[r2SCAN with spin-orbit coupling] Tl3AsO4 (P63): valence-band-edge valley splitting calculated with r²SCAN = 0.000 meV
[r2SCAN with spin-orbit coupling] monoclinic Ge3TeI2Br2 (C2): valence-band-edge valley splitting calculated with r²SCAN = 5 meV
[r2SCAN with spin-orbit coupling] cubic Ba2RuH6 (Fm-3m): valence-band-edge valley splitting calculated with r²SCAN = 0.000 meV